According to r2SCAN+rVV10//rev-vdW-DF2, the reaction TiHNCl* → TiHCl* + N* on N/Ti-terminated TiN(100) (remark: the same calculation in rev-vdW-DF2 missed its lab check) has an activation barrier from the adsorbed reactant of 3.11 eV. At the transition-state theory on HSE06-D3(BJ)//r2SCAN+rVV10 level, the reaction O-H* + HfI4 → O-HfI3* + HI at a full inhibitor layer of butylphosphonic acid (bound by BuPO3H2 + OH* → PC4H10O3* + H2O; 3.4 per nm²) on a-SiO₂ (4.1 OH/nm²) (in-plane cell area 1.45 nm², pressure of the gas 10 Pa) (remark: not checked against measurements; an unconfirmed saddle; one patch of a glass that a learned potential made; the slab has a lower form; with estimated vibrations) shows a log10 of the rate constant of the reaction from the adsorbed state in s⁻¹ (250 °C) of -13.3.